Simulation summary

1. InGaZnO4 quenched into the amorphous state at 3 K ps⁻¹, O atom (bonded to 2 In and 1 Ga; 3.92 Å from the defect) at an O vacancy holding two H (charge +2; as one H on metal and a hydroxyl; the missing O was bonded to 3 In and 1 Zn; nearest metals In at 2.1 Å, In at 2.1 Å, In at 2.6 Å, Zn at 2.7 Å and Ga at 3.2 Å): HSE06 on r2SCAN geometries (remark: such values missed their lab check; a learned potential made the glass) oxygen-17 quadrupolar coupling C_Q 6.10 MHz